Calculated properties

Within r2SCAN+D4, selenium on the tellurium site (SeTe) (site 4 of 4) in Hg1 Te4 Zn3 in #1 (sublattice concentration 1/16) is found to have a substitutional energy of -0.28 eV.